Within PET-OMat-S (machine-learned potential), a neutral hafnium vacancy (V_Hf) in HfSSe (P3m1) ((0001) biaxial strain ε = +1.5%, 27-atom cell, relative to the pure elements) (remark: doubtful: it includes the strain energy of another functional's geometry) is found to have a defect formation enthalpy ΔH_f of 6.88 eV.